Calculated properties

Task: estimate the r2SCAN+rVV10 result for a free-standing (011) film of 7 cation layers cut from polar orthorhombic (Pca21) HfO2 (polar axis c, bare) (remark: not checked against measurements; it may have no barrier to the lower form; only metastable; the k-mesh can miss a band edge).
Answer: IP of the P+ surface 4.23 eV, ionisation potential at the negatively polarised face 6.30 eV, E_ea (positively polarised face) 1.73 eV, E_ea (negatively polarised face) 3.80 eV and theoretical band gap E_g (counting any surface states) 2.5 eV